Simulation summary

cubic InAuSn in F-43m | HSEsol | DOS near E_F (about ±0.2 eV): 0.278 states/eV per atom | mean Fermi velocity ⟨v_F⟩: 12.77 10⁵ m/s | G_H: 19.74 GPa | isotropic Young's modulus in the Voigt–Reuss–Hill (VRH) scheme: 54.69 GPa | c11: 105.5 GPa | c12: 66.20 GPa
triclinic MgCo4Te2Se3 in P1 | PET-OMat-S (machine-learned potential) | E_form: -0.17 eV atom⁻¹
tetragonal B3As2Sb in I-4m2, -2% isotropic strain within the (001) plane | PBEsol | atomic volume: 14.5 Å³ per atom
trigonal CoAuIn3 in P3m1, under an applied pressure of 3 GPa | optB86b-vdW | atomic volume: 19.2 Å³ per atom
NiSiO3 in R3c | HSE06 | E_form: -2.13 eV atom⁻¹
Sr4Ta2O9 in P63/m | MACE-MPA-0 (machine-learned potential) (remark: without LO-TO splitting) | highest optical phonon frequency at Γ: 768 1/cm
rhombohedral TlHF2 in R-3m | N12 | average high-frequency dielectric constant: 2.303 | zero-frequency electronic refractive index (directional average): 1.518 | Δn (n_e − n_o): -0.018
Sr4SbAs in P4/mmm | HSE06 | E_form: -0.94 eV atom⁻¹